Simulation summary

Calculations on a C atom (in a molecule with no bond to the surface; bonded to 2 H and 2 C) of intact adsorbed (3-aminopropyl)triethoxysilane on low-cristobalite SiO2 (101) facet terminated by single silanols at 4.9/nm² (coverage 0.61 per nm²) with r2SCAN on r2SCAN+rVV10 geometries yield a C Bader charge (ground state) of 0.02 e, a net Bader charge of the core-ionized carbon atom, core-hole charge included of -1.06 e and an increase in the adsorbate's Bader electron population with the core hole (an overestimate of the charge transfer) of 0.06.